Crystal	Space group	Case	Theory	Remark	Result
amorphous phase of In-Ga-Zn-O with 1:3:2 cation stoichiometry	-	O atom (bonded to 2 Ga and 1 Zn; 3.64 Å from the defect) at an O vacancy with one H 2.2 Å away (charge -1; as H on metal; the missing O was bonded to 3 Ga; the metals nearest to the vacant site are Ga at 1.6 Å, Ga at 1.6 Å, Ga at 2.5 Å, Ga at 3.2 Å and Ga at 3.3 Å)	r2SCAN	such values missed their lab check; a learned potential made the glass; metals trap two of the electrons, and in HSE06 such forms are almost never as stable as charge +1	¹⁷O quadrupole coupling C_Q (eQV_zz/h) 5.41 MHz; asymmetry η_Q of the quadrupole coupling tensor 0.39
surface-hydroxylated α-Al2O3(0001) with bridge-bonded OH at an areal density of 15.3 nm⁻²	-	band of the O-H stretch of weakly hydrogen-bonded OH bonded to two Al (the highest in wavenumber of 3 such; 2 modes per cell) at the reacting site after the step Ru(dmbd)(CO)3 → Ru(dmbd)(CO)2* + CO (dmbd = 2,3-dimethylbutadiene), cell covering 1.4 square nanometres	r²SCAN+rVV10	such values missed their lab check in r2SCAN+rVV10; the product may have lower forms; rough for a hydrogen-bonded group	Morse-corrected vibrational frequency 3673 1/cm
sinoite (Si2N2O)	-	F_O–P_Si center, charge +1, spin 1/2, about C1 symmetry, nucleus: O with 2 Si at 1.61 to 1.63 Å, 4.11 Å from the atom with the most spin	r²SCAN on HSE06 geometries	in a test radical the isotropic part was over 25% off the all-electron value	isotropic ¹⁷O hyperfine constant A_iso -4.52 MHz; ¹⁷O dipolar hyperfine coupling T (A∥ = a_iso + 2T) -1.15 MHz
antipolar Pbca phase of ZrO2 with Ga substituted on 6.25% of the cation sites and 1.56% of the O sites vacant for charge compensation	-	epitaxial constraint: polar phase (001), biaxial strain -3%, orientation of lowest energy for this phase, 1 SQS, Zr30Ga2O63	HSE06 on r²SCAN+rVV10 geometries	not checked against measurements	calculated E_g (counting any defect levels) 5.12 eV
4H-SiC	P6_3mc, No. 186	Be_Si–O_C center, 4H polytype, charge 0, on the C site with 4 Si at 1.88 to 1.90 Å and the Si site with 4 C at 1.88 to 1.89 Å, atom: Be with 3 C at 1.79 to 1.80 Å, part of the defect	r²SCAN ΔSCF	such values missed their lab check, which had only other elements; functionals differ on Be's initial-state shifts	Be 1s BE shift due to initial-state effects, relative to the Be-on-Si defect at q = -2 1.13 eV; core-hole screening contribution to the Be 1s binding-energy shift with respect to substitutional Be_Si with charge -2 0.34 eV
amorphous In-Ga-Zn oxide (In:Ga:Zn = 2:3:1)	-	Ga atom (bonded to 5 O; 2.53 Å from the defect) at interstitial H (charge +1; as a hydroxyl; nearest metals Zn at 2.3 Å, Zn at 2.4 Å, Ga at 2.4 Å, Ga at 2.5 Å and In at 3.0 Å)	HSE06 on r²SCAN geometries	such values missed their lab check; a learned potential made the glass	quadrupole interaction constant C_Q of the ⁷¹Ga nucleus 22.2 MHz
α-cristobalite SiO2(101) with 4.9 single silanols per nm²	-	etch step (*NH)3SiF + HF(g) + HF(g) → (*NH)2SiF2 + *NH2 + HF(g) (HF breaking the Si-N back bond, with a second HF as the proton's relay; NH in place of three of the site's O neighbours), 1.63 nm² cell	r²SCAN+rVV10	-	zero-point contribution to the reaction energy with reactants and products both at infinite separation 0.13 eV
bare Pd(111)	-	Mo atom (in Cl4Mo; bonded to 4 Cl, and to 4 Pd of the surface) of the adsorbed product of the step MoCl5 → MoCl4* + Cl*, coverage 0.95 per nm²	r²SCAN ΔSCF on r²SCAN+rVV10 geometries	its lab check passed, but had no case like this; may be in another magnetic state; its calibration, in a metal, may not carry over; the product may have lower forms; may include a change of magnetic state; less sure for a transition metal in a compound	Mo 3d5/2 binding energy (referenced to the Fermi level, calibrated to one measured line) 228.36 eV
low-density a-InGaZnO4 (ρ = 4.75 g/cm³)	-	In atom (neighbours O at 2.07, 2.14 and 2.14 Å; nearest metal In at 3.11 Å; 2.99 Å from the defect) with the most spin in its sphere at an O vacancy holding one H (charge 0; as H on metal; the missing O was bonded to 2 In and 1 Ga; nearest metals Ga at 1.8 Å, In at 2.3 Å, Zn at 2.9 Å, In at 3.0 Å and Ga at 3.1 Å)	HSE06 on r²SCAN geometries	a learned potential made the glass; this form is never the stable one in HSE06	s-orbital spin population in the atom's PAW sphere 0.263 electrons; p-electron spin moment of the atom within its PAW sphere 0.086 electrons; on-site d spin population (PAW sphere) 0.004 electrons
P on Si's site with added H near the interface of nitrided SiO2 on the polar faces of 4H-SiC	-	nitrided SiO2/4H-SiC interface 1 (Si face, (0001)), 0.7 Å into the 4H-SiC	r2SCAN	one site in one model; not checked against measurements	binding energy of H relative to the gas-phase atom (Fermi energy at the valence-band maximum of 4H-SiC, positive if favourable) 2.82 eV; H removal energy referenced to the free atom at E_F = (E_c + E_v)/2 of 4H-SiC (positive if bound) 3.03 eV; H binding energy E_b (free-atom reference, positive if bound, E_F at the 4H-SiC CBM) 4.33 eV
c-BAs	-	Cd_B, each chemical potential set to the energy per atom of the pure element	HSE06	not converged with the cell's size; not checked against measurements	midgap formation energy 3.62 eV; equilibrium charge state for a mid-gap Fermi level -1 e; E_form at the VBM (q = +1) 3.94 eV; E_form at the VBM (q = 0) 4.04 eV; E_form at the VBM (q = -1) 4.54 eV
the reaction MoO2F2* → MoOF2* + O* on Mo(110) precovered with 10.7 F per nm²	-	1.12 nm² cell	RPBE//rev-vdW-DF2	the layer has a lower arrangement that the search missed; the layer rearranges into a higher form than its reference, and a lower one may exist; the clean surface was searched harder than the layer; only an estimate, as no saddle converged	ΔE_a,app (covered − clean), with gas-phase reference states 1.14 eV
amorphous ternary oxide containing indium and gallium in a mole ratio of 1 to 2	-	nearest metal to an H on metal at an O vacancy holding one H (charge -1; with two electrons trapped on metals)	HSE06 ΔSCF on r²SCAN geometries	not checked against measurements; a learned potential made the glass; without the cell's charged background, about 0.2 eV higher per unit of positive charge; some sites may ionize in a larger cell; some sites aren't minima in HSE06; some sites include a lasting rearrangement of the glass; most sites are probably less stable than at charge +1	average Ga 2p binding energy shift for 21 sites occupied by Ga, with respect to the Ga average in the defect-free film -0.16 eV; minimum Ga 2p core-level binding-energy shift over 21 Ga sites (relative to the Ga mean in the defect-free film) -0.56 eV; Ga 2p BE shift vs. the defect-free film's Ga mean (highest of 21 sites occupied by Ga) 0.34 eV; site-averaged gallium 2p core-electron binding energy shift (ΔCEBE) for the 12 sites bonded to 3 oxygen and 1 hydrogen atoms, relative to the gallium mean in the defect-free film -0.21 eV; site-averaged gallium 2p core-electron binding energy shift (ΔCEBE) for the 9 sites bonded to 4 oxygen and 1 hydrogen atoms, relative to the gallium mean in the defect-free film -0.10 eV
the reaction HCl* → Cl* + H* on Ru/Si-terminated CsCl-type RuSi(110) precovered with 3.1 Cl per nm²	-	0.97 nm² cell	rev-vdW-DF2	this method missed its lab check on clean surfaces' barriers; an adsorbed state may be short-lived	intrinsic activation energy of the surface step, from the adsorbed reactant 0.04 eV
AlN	-	Y_Al–N_i center, charge -3, atom: N with 5 Al at 2.00 to 2.02 Å, 1 Y at 2.13 Å and 3 N at 2.28 to 2.39 Å, part of the defect	HSE06 ΔSCF on r²SCAN geometries	such values missed their lab check	N 1s core-level shift (CLS) referenced to the ideal bulk crystal -3.52 eV
WO3 (amorphous)	-	reaction W-O + H2S → W-SH + H-O of one molecule with one W-O bond, at one 1.7 Å bond picked for a low transition state, with the attacked W bonded to 4 O, and the leaving O to 1 W	rev-vdW-DF2 on r²SCAN+rVV10 geometries	barely checked against measurements; a learned potential made the glass; other bonds change too; its cells are open ones, with large voids; probably about 0.2 eV too low, to judge by coupled cluster on molecules; the search is unsure in glasses with a metal; the attacked bond doesn't fully break	transition state energy E_TS (referenced to the free gas and pristine glass) -0.21 eV
SiN:H (Si-rich, amorphous, H content 13 at.%, model Si52N56H16)	-	reaction Si-H + HCl → Si-Cl + H2 of one molecule with one Si-H bond, at one 1.5 Å bond picked for a low transition state and for a low product, with the attacked Si bonded to 1 H, 2 N and 1 Si, and the leaving H to 1 Si	r²SCAN+rVV10	the glass is a bond-switching model	ΔZPE of the pre-reaction complex (vs. free molecule + bare glass) 0.04 eV; ZPE correction to the barrier measured from the separated reactants (free gas and empty glass) -0.01 eV; zero-point vibrational energy correction to ΔE_rxn (from the separated molecule and glass, by-product taken out to the gas phase) -0.10 eV
Al2SiO5-covered GaN(0001)	-	N atom (bonded to 1 Si at 1.70 Å and 3 Ga at 2.02 to 2.08 Å; bonded to the added Si; 1.5 Å into the GaN from the interface at the Ga face (0001) of GaN) at a Ga dangling bond (backed by three N) with Si in place of the Ga (charge +2; 1.4 Å into the GaN from the interface at the Ga face (0001) of GaN) in a stack	r²SCAN ΔSCF on HSE06 geometries	atoms' shifts narrowly missed their lab check; one small model of the interface	N 1s XPS peak shift towards higher binding energy from the mean peak position inside defect-free GaN 1.73 eV
Pca2₁ Hf0.5Zr0.5O2	-	ε = +1% (biaxial), (101) film, Hf16Zr16O64 SQS supercell, uniform P reversal along the tetragonal-mediated path	r²SCAN+rVV10	-	mean anion displacement relative to the cations 0.556 Å; average effective charge carried by an anion during switching -1.95 e
gas-phase dissociative electron attachment e⁻ + Y(NMe2)2(OH) → Y(NMe2)2 + OH⁻	-	-	CCSD(T)//ωB97X-D3(BJ)	not checked against measurements	thermodynamic energy threshold E_thr at 0 K 3.63 eV
V_O–N complex near the a-HfO2/a-InGa3Zn2O8 interface	-	z = 1.0 Å into amorphous HfO2, with z = 0 at interface 1	HISS	one site in one model; shallow levels aren't counted; the defect moves or rebonds away from this site; includes a wider rearrangement of the stack; a more oxidized form may be more stable	q(E_F = E_VBM), a-InGa3Zn2O8 5 e
Si3N4/Al0.25Ga0.75N structure with polar interfaces	-	Si atom (bonded to 3 N at 1.71 to 1.77 Å and 1 Se at 2.29 Å; bonded to the added Se; 2.1 Å into the amorphous Si3N4 from the interface at the metal face (0001) of Al0.25Ga0.75N) at an N dangling bond (backed by two Si and one Al) with Se in place of the N (charge +1; spin moment 1 μB; 1.4 Å into the amorphous Si3N4 from the interface at the metal face (0001) of Al0.25Ga0.75N) in a stack	HSE06	one small model of the interface; its carriers may lie in a trap of the stack's own	q_IAO(Si) in the ground state 1.31 e
HfO2	Pca2_1, No. 29	H_i–H_i center, charge -2, C1 symmetry, local vibrational mode: the highest of 6	r2SCAN	-	Δω_harm (H → D at both defect H atoms) -486.9 1/cm; harmonic H/D frequency ratio with both H atoms of the defect replaced by D 1.401
thermal ALD of MoSi2 on Si-terminated hexagonal MoSi2(10-11) from MoH2Cp2, then SiH3CH3	-	doses: 10 Pa for 2 s then 100 Pa for 10 s, with 5 s purges	a mean-field microkinetic model on r²SCAN+rVV10//rev-vdW-DF2 (worse than guessing on published processes)	this model missed its lab check; growth from the precursor alone may be false; the model has no sink for the precursor's carbon, so any that stays limits growth; saturation is unsure, as dense layers rebuild the surface; no growth of MoSi2; that may be false, as this functional puts deposition too far uphill	net growth per cycle (GPC) of Mo at 100 °C 0.00 atoms/nm²; net growth per cycle (GPC) of Si at 100 °C 0.00 atoms/nm²
C	Fd-3m	Pd on C's site, charge 0, spin 1, about C3v symmetry, nucleus: C with 4 C at 1.48 to 1.56 Å, 2.59 Å from the atom with the most spin, mean of 6 alike	HSE06	-	isotropic ¹³C hyperfine coupling constant -5.35 MHz; dipolar part of the ¹³C hyperfine interaction, (A∥ − A_iso)/2 0.65 MHz; atomic spin population (Voronoi partitioning) 0.009 electrons; s-orbital spin population in the atom's PAW sphere -0.002 electrons; atomic p spin population ρ_p (PAW sphere) -0.008 electrons
amorphous ternary oxide containing gallium and zinc in a mole ratio of 5 to 1	-	Ga atom (neighbours O at 1.86, 1.90, 1.99, 2.11, 2.22 and 2.22 Å; nearest metal Ga at 2.89 Å; 5.14 Å from the defect) at an O vacancy holding one H (charge 0; as H on metal; the missing O was bonded to 3 Ga; nearest metals Ga at 2.0 Å, Ga at 2.0 Å, Ga at 2.1 Å, Ga at 3.2 Å and Ga at 3.4 Å)	HSE06 on r²SCAN geometries	not checked against measurements; a learned potential made the glass; it may ionize in a larger cell; this method's Ga and In couplings were 30 to 70% too small in two measured radicals; the isotropic part lacks core polarization; this form is never the stable one in HSE06	⁶⁹Ga Fermi-contact hyperfine constant 180 MHz; ⁶⁹Ga principal HFCC (smallest in magnitude) 176 MHz; intermediate-magnitude ⁶⁹Ga A-tensor principal component 176 MHz; ⁶⁹Ga hyperfine coupling A_zz (largest-magnitude principal value) 187 MHz
the reaction CH3CH(CH3)OH* → CH3CH(CH3)O* + H* on Ru(0001) precovered with 5.9 CH3 per nm²	-	1.02 nm² cell	RPBE//rev-vdW-DF2	any barrier to entering the layer is left out	E_TS relative to the gas-phase reactant 1.07 eV
otherwise clean InAs(110) surface	-	reaction Ga(CH3)2* → GaCH3* + CH3* (decomposition of an adsorbed fragment; the group's CH3 moves to a surface In atom that is bonded to its site, and its Ga atom bonds to a surface As atom that is two bonds from its site) at two bonded surface atoms (In-CH3 and As-Ga(CH3)2), cell cross-section 1.57 nm² parallel to the surface	transition-state theory on RPBE//r²SCAN+rVV10	r2SCAN+rVV10 missed its lab check on barriers	common logarithm of the reaction rate constant over the barrier (s⁻¹) at T = 400 °C 6.8; common logarithm of the reaction rate constant over the barrier (s⁻¹) at T = 550 °C 7.9; common logarithm of the reaction rate constant over the barrier (s⁻¹) at T = 700 °C 8.7
Si(100)-p(2×2) (clean, buckled dimers)	-	band of the rock of CH3 bonded to N (mixed with the antisymmetric N-C stretch of CH3 bonded to N; the 3rd highest in wavenumber of 3 such; 2 modes per cell) at the reacting site after the step HfCp(NMe2)3 → Hf(C5H5)(NMe2)2* + NMe2*, cell covering 1.2 square nanometres	PBEsol	not checked against measurements; the product may have lower forms	I_IR per cell (E ⊥ surface) 0.8 km/mol
reaction HCl* + O* → OH* + Cl* on Al/Cu-terminated θ-CuAl2(101)	-	-	rev-vdW-DF2	not checked against measurements	reaction energy with each species adsorbed separately -0.82 eV
SiC (polytype 3C, space group F-43m, dopant Be, Si-site dopant occupancy 3.12%, concentration 1.5×10²¹ cm⁻³)	-	non-SOC calculation, ordered array of charge-neutral dopants, undoped r2SCAN cell parameters, dopant point group 3m	LAK on r²SCAN geometries	not checked against measurements; another form is close in energy, and other methods may prefer it	minority-spin energy shift of the lowest split CBM component (doped minus undoped) 0.086 eV; minority-spin CB edge spectral weight in the lowest split component 33 %; energy of the second-lowest minority-spin CBM-derived level relative to the undoped CBM 0.177 eV; host CBM character of the second-lowest CBM-derived minority-spin level 66 %
product complex of the gas-phase reaction CoCp(CO)2 + SiF(OSiH3)3 → CoF(CO)2 + Si(OSiH3)3(cyclo[CHCHCHCHCH])	-	singlet; second reactant: a molecular model of a fluoride; surface modeled: silica	PBE0-D3(BJ)//ωB97X-D3(BJ)	not checked against measurements	enthalpy minus the summed enthalpies of the isolated reactants, all at 298 K 175.7 kJ/mol